## interstitial H near the Si0.75Ge0.25/Si(001) heterointerface, Si0.75Ge0.25 coherent with the Si substrate, 1.3 Å into the Si0.75Ge0.25 from interface 1, 2 Si neighbours at charge +1, 1 Si at charge -1
r2SCAN results
remark: one site in one model; a metastable level in HSE06; the same calculation in HSE06 missed its lab check
transition level above valence band of Si0.75Ge0.25 (0/-1): 0.21 eV

## reaction Ni(CH2CHCH2)Cp(g) + 3 SiH2I2(g) → NiSi2(s) + CpH(g) + CH3CHCH2(g) + SiI2(g) + 4 HI(g)
optB88-vdW//rev-vdW-DF2 results
remark: this method missed its lab check, putting depositions too far uphill
electronic reaction energy: 1.83 eV
reaction free energy with each gas at 1 bar (200 °C): -0.16 eV
reaction free energy with each gas at 1 bar (300 °C): -0.55 eV
reaction free energy with each gas at 1 bar (400 °C): -0.95 eV

## wurtzite GaN (space group P63mc), Ni on Ga's site, neutral, 3 unpaired electrons, 1e20 defects/cm³
r2SCAN + T-matrix and Boltzmann transport results
remark: this method missed its lab check; leaves out scattering by the defect's spin or reorientation
lattice thermal conductivity at 300 K (perpendicular to c): 218 W/(m K)
lattice thermal conductivity at 300 K (along c): 220 W/(m K)

## alpha-quartz silica (space group P3221, no. 154), O_{i} center, total magnetic moment 0 μB for q = 0 and 1 μB for q = -1
HSE06 results
transition level above valence band (0/-1): 4.14 eV
transition level below conduction band (0/-1): 3.68 eV